We ran r²SCAN on Mg diffusion along the Σ11 (113)[1-10] symmetric tilt grain boundary in fcc Cu (remark: this method missed its lab check) and found that its ΔE$_{seg}$ (reference: most stable solute site in bulk Cu, negative = segregation favored) is -0.24 eV.